[r²SCAN] ordered Ti0.75Zr0.25 (Cmmm, no. 65), lattice fixed to that of Sc3Zr (remark: doubtful): mean distance to the nearest neighbour = 3.229 Å, mean distance from the Ti site to its 12 nearest neighbours = 3.248 Å
[GGA-PBEsol] ordered Sc0.25Ga0.5Al0.25N (I-4, no. 82), lattice fixed to that of ScIn2AlN4: mean distance to the nearest neighbour = 2.038 Å, mean distance from the Ga site to its 4 nearest neighbours = 2.068 Å
[r2SCAN+rVV10] SnGeBi2Te5 (R3m), +2.4% uniaxial strain along [1-100], other dimensions held: mean distance to the nearest neighbour = 3.011 Å, shortest distance from Sn to its first shell of neighbours = 2.971 Å, longest distance from Sn to its first shell of neighbours = 2.993 Å
[r²SCAN] Rb2Zn2OSe2 (C2/m, no. 12), +2% [100] uniaxial strain, lateral dimensions fixed: mean distance to the nearest neighbour = 2.376 Å, shortest distance from O to its first shell of neighbours = 1.902 Å, longest distance from O to its first shell of neighbours = 1.902 Å
[r²SCAN] CsIrSe2 (P63/mmc), on the lattice of CsIrS2: mean distance to the nearest neighbour = 2.677 Å, mean distance from the Se site to its 3 nearest neighbours = 2.476 Å
[r²SCAN] YCuP (P-62m, no. 189), lattice fixed to that of YRuP: mean distance to the nearest neighbour = 2.618 Å, mean distance from the Cu site to its 12 nearest neighbours = 2.853 Å
[r²SCAN] TaNbTi2C2 (P3m1), on the lattice of TaNbMo2C2: mean distance to the nearest neighbour = 2.146 Å, mean distance from the Ti site to its 3 nearest neighbours = 2.133 Å
[r²SCAN] wurtz-stannite MgCu2SiSe4, sheared by +6.75% between the [010] and [100] axes: mean distance to the nearest neighbour = 2.357 Å, shortest distance from Si to its first shell of neighbours = 2.289 Å, longest distance from Si to its first shell of neighbours = 2.310 Å
[r²SCAN] Cs2NbF4 (I4/mmm, no. 139), lattice fixed to that of Cs2VF4: mean distance to the nearest neighbour = 2.389 Å, mean distance from the Nb site to its 6 nearest neighbours = 2.156 Å
[GGA-PBEsol] TiRuCuSn (I-4m2), on the lattice of TiRuIrSn: mean distance to the nearest neighbour = 2.728 Å, mean distance from the Cu site to its 12 nearest neighbours = 2.808 Å
[HSE] ordered BeHg0.5Zn0.5S2 (Cm, no. 8), lattice fixed to that of Be2HgZnSe4: mean distance to the nearest neighbour = 2.283 Å, mean distance from the S site to its 4 nearest neighbours = 2.412 Å
[r²SCAN] Zr6CN5 (R32, no. 155), lattice fixed to that of Nb6CN5: mean distance to the nearest neighbour = 2.232 Å, mean distance from the Zr site to its 6 nearest neighbours = 2.235 Å